DFT results

Calculations on CsGeO$_{6}$Cl (P312) with optB88-vdW (remark: doubtful) yield a reciprocal of the direction-averaged inverse hole effective mass of 5.865 m₀. Calculations on Bi$_{2}$LaO$_{4}$Cl (P4/mmm) ((001) biaxial strain, ε = +0.5%) with GGA-PBEsol yield a reciprocal of the direction-averaged inverse hole effective mass of 1.026 m₀, a median energy of optical transitions of 5.969 eV, a total energy per atom referenced to zero strain of 0.464 meV atom⁻¹ and a mean in-plane stress σ$_{∥}$ (positive = tensile) of 1.065 GPa. With LMBJ, we obtain for nitronium nitrate (dinitrogen pentoxide) (at p = 0.5 GPa) (remark: doubtful) a reciprocal of the direction-averaged inverse hole effective mass of 7.274 m₀. Calculations on SrPb2SnTe3S (Pm) with r²SCAN yield a reciprocal of the direction-averaged inverse hole effective mass of 0.152 m₀. With GGA-PBEsol, we obtain for BaAgBiS₃ (P2₁/m) (remark: doubtful) a reciprocal of the direction-averaged inverse hole effective mass of 1.410 m₀. Calculations on BaAl2TiO6 (R32) with r²SCAN yield a reciprocal of the direction-averaged inverse hole effective mass of 1.019 m₀. With r²SCAN, we obtain for BaCaHf2O6 (Amm2) (remark: doubtful) a reciprocal of the direction-averaged inverse hole effective mass of 1.679 m₀. With r²SCAN, we obtain for ZnBa$_{2}$S$_{3}$ (Pnma) ((001) biaxial strain, ε = +1.6%) a reciprocal of the direction-averaged inverse hole effective mass of 0.827 m₀, a total energy per atom referenced to zero strain of 3.379 meV atom⁻¹ and a mean in-plane stress σ$_{∥}$ (positive = tensile) of 1.237 GPa. With GGA-PBEsol, we obtain for Ag$_{3}$PSe$_{4}$ (Pmn2$_{1}$) (ε$_{biax}$ = +3% in the (001) plane, all other strains zero) (remark: doubtful: the gap is so narrow that the bands may be inverted) a reciprocal of the direction-averaged inverse hole effective mass of 0.887 m₀. Calculations on MgAlGaHfO6 (R3) with EV93 (remark: doubtful) yield a reciprocal of the direction-averaged inverse hole effective mass of 2.804 m₀. With MS1, we obtain for Ga$_{2}$TeSe (P3m1) (P3m1 chemical order, 33% hetero-pairs) a reciprocal of the direction-averaged inverse hole effective mass of 0.292 m₀. Calculations on K3Rb3H4Br2 (C2) with BLYP+D3 (remark: doubtful) yield a reciprocal of the direction-averaged inverse hole effective mass of 3.229 m₀. With r²SCAN+rVV10, we obtain for GaY$_{2}$Sc$_{2}$N$_{5}$ (R$\bar{3}$m) a reciprocal of the direction-averaged inverse hole effective mass of 0.560 m₀. Calculations on Na$_{2}$CsSb (R$\bar{3}$m) with GGA-PBEsol yield a reciprocal of the direction-averaged inverse hole effective mass of 0.206 m₀, a VRH shear modulus G of 9.09 GPa, an E$_{VRH}$ of 21.30 GPa, a second-order elastic constant C$_{11}$ of 42.17 GPa and a second-order elastic constant C$_{12}$ of 9.84 GPa. Calculations on AuCs$_{3}$Ge$_{4}$ (Pmmn) (ε_[010] = -1.5%, uniaxial) with r²SCAN (remark: doubtful) yield a reciprocal of the direction-averaged inverse hole effective mass of 0.466 m₀. Calculations on rhombohedral KNbO3 (R3m) (+0.75% shear strain between [11-20] and [1-100]) with HSE (remark: doubtful) yield a reciprocal of the direction-averaged inverse hole effective mass of 1.605 m₀. Calculations on C$_{6}$H$_{6}$N$_{4}$O$_{2}$ (P$\bar{1}$) ((100) biaxial strain, ε = -2%) with HSE06+D3(BJ) (remark: doubtful) yield a reciprocal of the direction-averaged inverse hole effective mass of 4.416 m₀. Calculations on TiCd$_{6}$O$_{8}$ (Fm$\bar{3}$m) with GGA-PBEsol (remark: doubtful: the gap is so narrow that the bands may be inverted) yield a reciprocal of the direction-averaged inverse hole effective mass of 0.825 m₀. With GGA-PBEsol, we obtain for AsInS2 (R3m) (remark: doubtful) a reciprocal of the direction-averaged inverse hole effective mass of 0.685 m₀. With r²SCAN, we obtain for PdCs$_{2}$TeO$_{6}$ (P$\bar{3}$m1) (remark: doubtful) a reciprocal of the direction-averaged inverse hole effective mass of 5.726 m₀. Calculations on CaSrF$_{4}$ (P4/mmm) (ε$_{biax}$ = -3% in the (001) plane, all other strains zero) with r²SCAN yield a reciprocal of the direction-averaged inverse hole effective mass of 2.216 m₀, a total energy per atom referenced to zero strain of 17.07 meV atom⁻¹ and a mean in-plane stress σ$_{∥}$ (positive = tensile) of -6.590 GPa. With AM05, we obtain for delafossite copper gallium oxide (remark: doubtful) a reciprocal of the direction-averaged inverse hole effective mass of 1.066 m₀. With r²SCAN, we obtain for Ga3Al2P4As (R3m) (+0.5% biaxial strain in the (0001) plane) a reciprocal of the direction-averaged inverse hole effective mass of 0.263 m₀. Calculations on K$_{3}$SeF (Pm$\bar{3}$m) with WC yield a reciprocal of the direction-averaged inverse hole effective mass of 0.816 m₀. With LDA, we obtain for YAuO$_{2}$ (C2/m) (in the AuBiO$_{2}$ lattice) (remark: doubtful) a reciprocal of the direction-averaged inverse hole effective mass of 1.127 m₀. With AM05, we obtain for CuAgAl2S2Te2 (C2) (P1 order with 50% unlike pairs) (remark: doubtful) a reciprocal of the direction-averaged inverse hole effective mass of 0.541 m₀. With LMBJ, we obtain for HgZn$_{2}$S$_{2}$Te (I$\bar{4}$m2) (at p = 3 GPa) a reciprocal of the direction-averaged inverse hole effective mass of 0.357 m₀. Calculations on LaF3 (P63/mmc) with BEEF-vdW yield a reciprocal of the direction-averaged inverse hole effective mass of 1.399 m₀. Calculations on Mg3BeN2O (P4/mmm) with PBEsol+U (remark: doubtful) yield a reciprocal of the direction-averaged inverse hole effective mass of 1.197 m₀. With HISS, we obtain for Ge$_{3}$Sn$_{2}$Se$_{2}$Te$_{3}$ (C2/m) (remark: doubtful: the gap is so narrow that the bands may be inverted) a reciprocal of the direction-averaged inverse hole effective mass of 0.038 m₀. With r²SCAN, we obtain for PaRbF$_{6}$ (Cmme) (remark: doubtful) a reciprocal of the direction-averaged inverse hole effective mass of 5.403 m₀. Calculations on mercury(II) molybdate (I4$_{1}$/a) with r²SCAN+rVV10 (remark: doubtful) yield a reciprocal of the direction-averaged inverse hole effective mass of 2.145 m₀.